Computed values

ωB97M-V//ωB97X-D3(BJ) run on gaseous Mo(N(CH3)2)3I finished: ground-state multiplicity = 1
ωB97M-V//ωB97X-D3(BJ) run on gaseous Cu(SiHCl2)(dmap), dmap: 1-dimethylamino-2-propoxide finished: ground-state multiplicity = 2
ωB97M-V//ωB97X-D3(BJ) run on gaseous PtH3F3 (remark: a species has a lower, rearranged form) finished: ground-state multiplicity = 3
ωB97M-V//ωB97X-D3(BJ) run on gaseous RhCp(CO)(thf)⁺, cation of: carbonyl(cyclopentadienyl)(tetrahydrofuran)rhodium finished: ground-state multiplicity = 2
ωB97M-V//ωB97X-D3(BJ) run on gaseous W((CH3)3CNH)Br4 finished: ground-state multiplicity = 2
ωB97M-V//ωB97X-D3(BJ) run on gaseous CoCp(NCMe)⁻, anion of: (acetonitrile)(cyclopentadienyl)cobalt finished: ground-state multiplicity = 2